Computed values

We ran r²SCAN on the Mn-Pd compound MnPd<sub>4</sub> [Cmmm] and found that its ΔE<sub>f</sub> is -0.3 eV atom⁻¹.